{"compound": "Ba1 Ca1 Ge6 Ir2", "space_group": "Amm2, #38", "method": "r2SCAN", "N(E) within ~0.2 eV of E_F [states/eV per atom]": 0.365, "Voigt–Reuss–Hill shear modulus [GPa]": 44.09, "Hill Young's modulus E_H [GPa]": 114.4, "ν_VRH": 0.297, "isotropic aggregate V_P [km s⁻¹]": 4.335, "speed of sound (shear waves, polycrystal) [km s⁻¹]": 2.330}